Q: What does PBEsol on r2SCAN+rVV10 geometries give for a free-standing (011) slab of polar orthorhombic (Pca21) ZrO2 with 8 cation layers (polar axis c, with 1 × (OH⁻ added on the positive face and H⁺ added on the negative face) per 38 Å² cell) (remark: not checked against measurements)?
A: The γ_surf (mean of both faces, relative to the crystal and free H2O at 0 K) is 1.05 J/m^2, the energy with respect to the bulk monoclinic (P21/c) phase and isolated H2O at 0 K is 361.9 meV per cation and the bulk energy of the parent phase with respect to monoclinic P21/c bulk is 52.3 meV per cation.